First-principles data

1. Sr₂NI (101̄4) (R3̄m)/InP (110) (F4̄3m) heterostructure: r²SCAN+rVV10 with HSE06 band edges valence offset (film less substrate) -0.267 eV, conduction offset (film less substrate) 1.15 eV
2. Os in Cu at 650 K: DFT-r2SCAN free energy of segregation to grain boundaries -0.164 eV, segregation energy at the deepest site -0.255 eV, volume added per dissolved atom 3.76 Å³
3. ZrO₂ (111) (Fm3̄m)/MgO₂H₂ (0001) (P3̄m1) heterostructure: r²SCAN+rVV10 with HSE06 band edges valence offset (film less substrate) -1.72 eV, conduction offset (film less substrate) -3.27 eV
4. NbAu₂ (112̄0) (P6/mmm)/ZrO₂ (001) (P4₂/nmc) junction: r²SCAN+rVV10 shortest distance across 1.91 Å, interface dipole 0.491 eV
5. ZnAl₂S₄ (110) (Fd3̄m)/InP (110) (F4̄3m) junction: r²SCAN+rVV10 work of separation 0.629 J/m², shortest distance across 2.33 Å, interface dipole 0.322 eV
6. Fm-3m Ag(100) on I-42d AgInTe2(001): r²SCAN+rVV10 (remark: this method failed a lab check: work of separation) work of separation 1.37 J/m²
7. Fddd Ag2SO4(011) on F-43m VFeSb(110): r²SCAN+rVV10 work of separation 1.72 J/m², shortest distance across 1.98 Å, interface dipole -0.268 eV
8. MoSi₂ (001) (I4/mmm)/Cu (100) (Fm3̄m) junction: r²SCAN+rVV10 work of separation 3.44 J/m², shortest distance across 2.26 Å, contact potential -0.0725 eV
9. Ca₃WO₆ (010) (P2₁/c)/P (010) (Cmce) junction: r²SCAN+rVV10 work of separation 0.603 J/m², shortest distance across 1.69 Å, interface dipole -1.64 eV
10. ScHf₃ (#194): DFT-r2SCAN mass that the first step takes up as Mg 3.4 %
11. Pnma LaYO3(100) on P4mm BaTiO3(110): r²SCAN+rVV10 work of separation 2.50 J/m², shortest distance across 1.97 Å, interface dipole -0.519 eV
12. Fe₄N (100) (Pm3̄m)/SrTiO₃ (100) (Pm3̄m) junction: r²SCAN+rVV10 (remark: this method failed a lab check: work of separation) work of separation 3.23 J/m²
13. Ca-ended CaTiO₃ (010) with a Pd (001) overlayer: r²SCAN+rVV10 spacing 2.33 Å
14. CaCN₂ (011̄2) (R3̄m)/CuInSe₂ (103) (I4̄2d) junction: r²SCAN+rVV10 work of separation 0.563 J/m², shortest distance across 2.34 Å, interface dipole -2.20 eV
15. VB₂ (101̄1) (P6/mmm)/AlInAs₂ (100) (P4̄m2) [zincblende (110)]: r²SCAN+rVV10 with HSE06 band edges (remark: this method failed a lab check: a barrier's change between two metals on one substrate) electron barrier 0.296 eV, hole barrier 1.10 eV
16. AlAs (100) (F4̄3m)/Al₂O₃ (100) (C2/m) heterostructure: r²SCAN+rVV10 with HSE06 band edges valence offset (film less substrate) 3.79 eV, conduction offset (film less substrate) -0.872 eV